Relaxed structures from a DFT study of Mg on Hf's site near the interface of amorphous HfO2 on amorphous InGaZn4O7

They can include metastable forms and reference structures, such as a clean host or a free molecule. Learned potentials proposed many of the starting structures, and made any amorphous part.

A periodic cell (Ga22Hf79In22MgO314Zn88, charge +2), relaxed in HSE06:
526
Lattice="11 11 0 -11 11 0 0 0 26.5684" pbc="T T T"
O 4.419 8.544 0.014
O -6.603 8.611 0.052
O 2.964 6.39 0.526
O -0.037 7.096 0.551
O -0.071 18.099 0.562
O 2.93 17.454 0.656
In 1.521 2.537 0.846
In 1.481 13.516 0.832
O -4.257 8.975 0.928
O 6.766 8.965 0.9
O -1.298 9.484 0.92
O -1.281 20.499 0.896
Zn 0.12 10.804 1.039
Zn -3.669 7.116 1.137
Zn -3.666 18.105 1.105
Zn 0.147 21.797 1.094
O -4.833 5.549 1.339
Zn 2.858 8.347 1.26
O -9.096 9.99 1.328
O 1.869 9.96 1.281
O -4.839 16.547 1.285
O 1.234 4.49 1.404
Zn -8.123 8.367 1.408
Zn -5.13 12.814 1.443
Zn 5.9 12.766 1.421
O 1.268 15.465 1.44
O -5.827 10.988 1.507
O 5.15 10.955 1.489
In -3.04 10.513 1.576
In 7.977 10.5 1.568
Zn 4.387 5.983 1.902
O -0.117 1.597 2.012
O -0.145 12.581 2.011
Zn 4.415 17.025 1.978
Zn 3.296 11.04 2.104
Zn -7.673 11.075 2.137
Zn -0.821 7.895 2.21
Zn -0.851 18.899 2.192
O -3.203 12.441 2.277
O 7.828 12.422 2.279
O 2.617 12.845 2.448
Zn -5.476 9.158 2.524
Zn 5.524 9.173 2.482
O -8.365 12.878 2.471
O 5.402 14.204 2.591
O -5.631 14.265 2.596
O -2.111 4.117 2.692
Zn -4.09 4.351 2.715
O 4.201 7.822 2.735
O -2.123 15.116 2.692
Zn -4.098 15.381 2.7
Ga -1.694 2.359 2.757
O -2.573 7.239 2.799
Ga -1.712 13.356 2.76
O -2.593 18.23 2.789
O -6.793 7.817 2.854
Zn 1.444 5.17 3.17
Zn 1.464 16.171 3.183
O 3.426 5.465 3.589
O -3.956 9.954 3.585
O 7.029 9.95 3.566
O 3.445 16.415 3.599
Zn 0.983 1.854 3.725
O 0.105 6.5 3.669
Zn 0.973 12.842 3.706
In 3.726 14.199 3.716
O 0.099 17.492 3.662
In -7.274 14.232 3.76
O -0.718 9.158 3.941
O -0.75 20.159 3.918
O 3.966 10.543 3.961
O -7.036 10.581 3.998
In -1.975 5.692 4.138
In -1.974 16.691 4.13
O 1.715 3.549 4.418
Ga 3.683 7.144 4.447
Zn -2.787 8.665 4.439
Zn 8.186 8.654 4.414
Zn -5.236 11.206 4.418
Zn 5.75 11.222 4.392
O 1.717 14.524 4.405
O -1.04 1.872 4.491
O -1.05 12.868 4.495
O -3.926 4.866 4.629
O 2.2 8.338 4.619
O -3.932 15.876 4.626
Ga 3.595 18.039 4.599
O 2.171 19.353 4.571
Zn -0.865 10.932 4.729
Zn 10.124 10.937 4.706
Ga 0.41 7.926 4.803
Ga 0.39 18.937 4.777
O -5.994 13.08 5.047
O 4.984 13.068 5.04
O -9.736 11.3 5.093
O 1.283 11.313 5.097
Ga -8.275 10.026 5.17
Ga 2.739 10.04 5.172
Zn -4.644 14.367 5.514
Zn 6.339 14.357 5.501
O 5.051 7.428 5.621
O -2.74 7.181 5.682
O -5.97 7.39 5.691
O -2.744 18.182 5.673
Zn 1.003 4.644 5.939
O -0.99 4.935 5.867
Zn 1.035 15.675 5.885
O -0.972 15.949 5.859
Zn -1.455 3.039 6.095
Zn -4.496 6.148 6.073
O -2.11 10.417 6.116
O 8.884 10.434 6.1
Zn -1.444 14.047 6.096
Zn -4.513 17.15 6.068
O 2.368 17.08 6.226
O 2.252 6.011 6.446
O -5.01 10.83 6.403
O 6.008 10.866 6.377
O 0.039 7.919 6.593
O 0.07 18.923 6.579
Ga 1.173 1.311 6.669
Zn 5.339 8.995 6.749
Ga 1.186 12.351 6.654
O -3.242 13.413 6.744
O 7.753 13.423 6.744
Zn -5.681 8.944 6.829
Zn -6.335 12.3 6.775
Zn 4.66 12.309 6.785
O 0.434 2.947 6.947
O -7.734 9.484 6.886
O 3.358 9.602 6.872
Ga -3.333 11.498 6.946
Ga 7.673 11.519 6.944
O 0.457 13.995 6.918
O -5.651 15.537 6.917
O 5.36 15.514 6.898
In -1.554 6.544 7.334
In -1.556 17.545 7.315
Zn -0.854 20.555 7.32
Zn -0.835 9.564 7.369
O -8.15 12.105 7.399
O 2.841 12.177 7.436
Zn 3.671 5.266 7.521
Zn 3.709 16.321 7.458
Zn 2.005 18.658 7.539
O 0.124 0.242 7.74
Zn 1.864 7.523 7.676
O 0.124 11.287 7.72
O -3.368 5.53 8.016
O -3.367 16.507 8.017
O -4.707 8.325 8.429
O 6.303 8.327 8.357
In -4.422 14.653 8.443
In 6.582 14.683 8.435
Ga -8.333 10.432 8.488
Ga 2.676 10.459 8.465
O -5.756 13.021 8.505
O 5.242 13.043 8.517
Zn 0.615 3.859 8.746
O -0.321 5.562 8.747
Zn 0.646 14.899 8.709
O -0.331 16.579 8.739
O -1.667 19.385 8.708
O -1.615 8.401 8.768
O 1.476 9.078 8.831
O -3.301 11.254 8.756
O 7.696 11.256 8.754
O 3.508 17.875 8.772
O 3.479 6.865 8.928
O 2.604 15.162 8.93
O 1.486 20.045 8.886
O 2.585 4.12 8.964
Zn -7.68 13.338 9.208
Zn 3.316 13.365 9.212
Ga 0.267 11.927 9.448
Ga 0.259 0.895 9.468
Zn 4.604 8.348 9.471
In -4.229 6.5 9.634
Zn -6.41 8.301 9.644
O -6.781 10.237 9.605
O 4.205 10.257 9.604
Zn -5.218 11.512 9.583
Zn 5.75 11.548 9.607
In -4.279 17.436 9.619
In 7.646 9.337 9.789
In -3.274 9.354 9.842
O -8.937 11.77 9.817
O 2.061 11.759 9.847
O -0.284 13.598 9.822
O -0.304 2.555 9.876
O -5.65 15.873 10.072
O 5.383 15.946 10.078
In -0.155 19.893 10.188
In -0.06 8.951 10.286
O 10.136 10.837 10.405
O -0.871 10.9 10.403
Zn -2.709 12.362 10.447
Zn 8.267 12.367 10.432
O -3.627 14.117 10.436
O 7.369 14.129 10.409
In 3.338 16.55 10.421
In 3.303 5.459 10.493
Ga -0.679 5.921 10.493
Ga -0.746 16.898 10.47
O -2.531 6.117 10.893
O 6.05 7.962 10.859
O -4.752 8.073 10.945
O -2.585 17.093 10.895
O 0.587 7.133 11.012
O -6.936 13.09 11.041
O -4.059 11.019 11.11
O 6.906 10.999 11.097
O 4.058 13.138 11.061
O 0.449 18.151 11.091
Zn -5.437 14.325 11.397
Zn 5.578 14.377 11.374
O -1.988 8.877 11.517
In -7.585 11.046 11.499
In 3.345 10.992 11.537
O -2.122 19.848 11.465
Zn -2.526 4.256 11.61
O -7.232 7.339 11.584
O -0.52 4.545 11.728
Zn -2.58 15.261 11.675
O -0.548 15.559 11.735
Zn -0.22 13.626 11.777
Zn -0.205 2.6 11.851
O 1.617 9.815 11.944
O -9.304 9.904 11.92
Zn 2.033 19.028 12.025
O 3.709 6.865 12.131
O 2.346 4.519 12.176
Zn 2.043 7.948 12.155
Zn 9.356 10.592 12.216
O 2.436 15.755 12.166
Zn -1.536 10.627 12.27
O -1.889 12.615 12.335
O 9.086 12.586 12.305
Zn 2.761 13.725 12.4
Zn -2.722 7.398 12.527
Zn -8.281 13.623 12.491
Zn -2.725 18.358 12.536
Ga 5.173 7.935 12.567
Ga -5.819 8.081 12.573
O 4.722 9.717 12.551
O -6.237 9.902 12.669
Zn 6.348 10.804 12.94
Zn -4.527 10.854 12.974
O 1.063 12.854 12.975
Zn 0.627 16.503 13.038
O 1.005 1.81 13.129
Zn 0.625 5.344 13.165
O -5.899 14.973 13.219
O 5.187 15.004 13.218
O -4.508 7.06 13.436
O -2.788 4.097 13.534
O 6.521 6.998 13.45
Zn -9.96 10.873 13.492
O 3.836 11.933 13.466
O -7.26 12.172 13.488
Zn 3.536 5.206 13.6
O -2.816 15.133 13.608
Zn 1.064 10.869 13.688
O 1.462 18.234 13.705
O 1.381 7.122 13.769
Zn 3.528 15.976 13.817
O -1.509 6.669 13.902
O -0.765 9.985 13.926
O -4.397 12.648 13.864
O 6.601 12.599 13.854
Ga -2.669 13.303 13.909
Ga 8.32 13.277 13.889
O -1.411 17.708 13.857
O -0.775 21.018 13.857
Zn -4.46 5.111 13.968
Zn -4.545 16.033 14.13
Zn -0.278 8.088 14.324
O -3.776 9.611 14.299
O 7.202 9.599 14.274
Zn -0.235 19.171 14.27
O 2.964 14.149 14.41
O -6.535 8.257 14.63
Zn 4.107 10.291 14.625
Zn -6.945 10.381 14.6
O 0 15.324 14.61
O -0.025 4.288 14.685
Hf 4.856 13.233 14.713
O 2.908 3.234 14.844
O 4.566 8.298 14.761
Hf -6.116 13.288 14.764
O 2.206 9.773 14.882
O -8.888 9.992 14.935
Mg 0.963 2.665 14.986
Hf 1.124 13.687 15.001
O 9.39 12.506 15.194
O -1.606 12.589 15.224
Hf -1.686 5.191 15.295
Hf -1.652 16.305 15.321
Hf 2.616 18.747 15.34
O 3.265 5.896 15.373
Hf 2.582 7.784 15.373
Hf -2.206 10.332 15.42
Hf 8.76 10.375 15.362
Hf -4.427 7.864 15.507
Hf 6.549 7.897 15.497
O 3.045 16.805 15.507
O -3.723 5.909 15.613
O 0.985 11.861 15.628
O -3.639 16.98 15.66
O -6.181 11.694 16.025
O -5.635 14.905 15.988
O -2.51 8.372 16.132
O 4.803 11.722 16.074
O 5.059 14.806 16.072
O 0.668 19.084 16.107
O -2.482 19.412 16.123
O 2.538 3.439 16.233
O -2.891 3.712 16.15
O 0.664 7.97 16.152
O -2.681 14.823 16.28
O 1.029 1.264 16.527
O -3.405 11.507 16.562
O 7.563 11.479 16.569
O -0.716 21.091 16.618
O -0.743 10.003 16.726
Hf -9.71 10.156 16.843
O 1.847 14.316 16.804
Hf 1.329 10.273 16.885
O 5.367 6.538 17.024
O -5.61 6.593 16.98
O -5.108 9.109 16.975
O 5.95 9.123 17.034
Hf 3.709 4.897 17.11
O -1.241 6.029 17.082
O -8.061 8.78 17.114
O -1.08 17.083 17.095
O 2.945 8.814 17.158
Hf 8.729 13.093 17.23
Hf 3.38 15.655 17.204
Hf -2.193 13.102 17.255
Hf -4.385 4.74 17.353
Hf -4.232 15.763 17.419
Hf -0.863 8 17.488
Hf -0.908 19.071 17.453
O -9.034 12.026 17.639
Hf -5.098 11.056 17.66
Hf 5.878 11.125 17.705
O -0.739 3.558 17.771
O 1.969 11.677 18.109
O -0.69 14.542 18.107
Hf -6.499 7.922 18.165
Hf 4.535 8.024 18.153
O -0.804 12.047 18.333
O -0.879 1.123 18.423
O 3.047 6.364 18.366
O -3.67 13.899 18.364
O 7.31 13.954 18.372
O 3.008 17.277 18.391
Hf 0.954 13.301 18.518
O -5.927 15.331 18.534
O 4.923 15.329 18.517
Hf 0.745 2.513 18.621
O 0.474 20.362 18.59
O 2.475 3.811 18.733
O 0.45 9.273 18.673
O -3.293 5.865 18.77
O -3.2 16.942 18.761
O -2.218 8.643 18.94
O -6.263 9.874 18.938
O 4.742 9.945 18.973
O -3.485 11.304 19.028
O -2.157 19.723 18.955
Hf -1.355 5.126 19.096
O 7.522 11.393 19.064
O -5.929 12.454 19.131
O 0.183 6.663 19.201
O 5.107 12.541 19.206
O 2.38 14.83 19.171
Hf -1.344 16.148 19.223
O 0.305 17.839 19.361
Hf -1.648 10.607 19.59
Hf 9.339 10.685 19.664
O -5.379 7.413 19.83
O 5.665 7.492 19.807
Hf 1.845 5.654 19.932
Hf -6.807 14.168 19.957
O 0.295 4.192 20.103
Hf 4.247 14.267 20.097
Hf 1.864 16.659 20.141
Hf -3.317 7.57 20.233
Hf -3.295 18.69 20.284
O 0.726 1.761 20.448
O -2.164 3.617 20.357
Hf -3.754 13.021 20.356
Hf 7.297 13.08 20.423
O -2.309 14.69 20.41
Hf 1.072 19.734 20.382
Hf 1.158 8.887 20.457
O -8.578 10.281 20.537
O 0.679 13.03 20.516
Hf -6.607 10.948 20.55
Hf 4.409 11.052 20.579
O 2.705 7.533 20.724
O 2.453 10.383 20.666
O 0.001 15.669 20.745
O 2.719 18.536 20.744
O -1.982 12.156 20.849
O -1.923 6.331 20.917
O -0.099 10.402 21.043
O 9.051 12.175 20.978
O -1.973 17.431 20.969
O 3.335 4.727 21.11
O -5.163 14.38 21.067
O 5.948 14.524 21.095
O -0.106 21.28 21.061
O -7.637 12.632 21.163
O 3.388 12.731 21.211
O -2.602 9.509 21.294
O 8.341 9.555 21.302
O 3.524 15.924 21.26
O -4.803 11.499 21.389
O 6.198 11.562 21.44
Hf -0.752 2.787 21.53
Hf 4.729 7.441 21.647
Hf -0.936 13.77 21.552
Hf -6.31 7.381 21.694
O -6.229 9.432 21.873
O 4.766 9.483 21.869
Hf -9.361 11.638 21.908
Hf 1.617 11.818 21.901
O -0.014 8.018 22.038
O -4.236 7.923 22.12
O 0.001 18.973 22.094
O 1.231 5.846 22.218
O 6.748 7.973 22.151
O 1.398 16.881 22.371
O 5.701 5.859 22.476
Hf -0.798 16.917 22.534
Hf -4.301 9.983 22.606
O -3.249 13.526 22.623
O -5.333 5.906 22.693
Hf -1.031 6.182 22.721
Hf 6.636 10.034 22.69
O 7.679 13.519 22.698
O 1.409 3.043 22.778
Hf -1.015 9.869 22.854
O 1.637 14.086 22.893
Hf -4.589 15.06 22.949
Hf -1.089 20.893 22.879
O -0.162 1.041 22.957
O -0.855 4.163 22.986
Hf 2.666 4.478 23.013
O 1.518 9.696 23.036
O -0.176 12.127 22.965
Hf 6.459 15.085 23.043
O -9.298 9.718 23.059
O -0.731 14.947 23.198
Hf 2.841 15.535 23.166
O 3.62 7.385 23.329
O -7.393 7.392 23.422
Hf 1.598 7.631 23.393
O -2.754 16.478 23.448
O -2.871 5.494 23.528
Hf 1.575 18.688 23.466
O -2.687 10.815 23.569
O 8.286 10.871 23.59
O 4.563 14.445 23.641
O -6.539 14.484 23.561
O -2.02 8.045 23.679
O 2.413 11.907 23.813
O -2.11 19.248 23.773
O -8.641 11.983 23.854
Hf -3.959 7.113 24.147
Hf -3.845 18.093 24.096
O 5.713 11.593 24.247
O -5.289 11.682 24.244
Hf 0.494 2.315 24.55
O 0.017 6.75 24.54
O 6.121 8.907 24.467
O -4.824 8.975 24.451
Hf 0.451 13.439 24.532
O -0.04 17.711 24.494
Hf -3.287 12.474 24.592
Hf 7.687 12.496 24.633
O 2.414 5.683 24.665
Zn -1.879 4.08 24.808
O -0.283 9.714 24.812
O 2.439 16.655 24.827
O -0.205 20.694 24.765
Hf 4.045 12.839 24.885
Hf -6.927 12.89 24.861
O -3.903 14.532 24.919
Zn -1.935 15.125 24.869
O -1.481 2.083 25.047
Hf 1.826 10.38 25.047
O 7.158 14.553 25.017
Hf -9.121 10.382 25.089
O -1.517 13.113 25.106
O 5.633 6.069 25.151
O 2.134 8.354 25.242
O -5.403 6.113 25.289
O 2.083 19.35 25.329
Hf 3.931 7.087 25.372
O 2.342 2.965 25.517
O 2.354 13.926 25.527
Hf 3.878 18.109 25.486
O -0.03 4.108 25.589
Hf -1.129 8.113 25.7
O -0.061 15.114 25.722
Hf -1.127 19.11 25.656
O -7.31 11.039 25.78
O 3.663 10.995 25.786
O -2.838 7.11 25.923
O -2.806 18.037 25.91
Hf 5.567 10.156 26.043
O 0.801 11.902 26.042
O 0.83 0.881 26.079
Hf -5.422 10.192 26.054
Hf 1.081 5.631 26.297
O -3.706 11.375 26.288
O 7.27 11.385 26.313
Zn -5.095 15.393 26.252
Zn 5.907 15.381 26.319
O -5.972 13.644 26.417
O 5.062 13.602 26.402
Hf 1.059 16.638 26.379
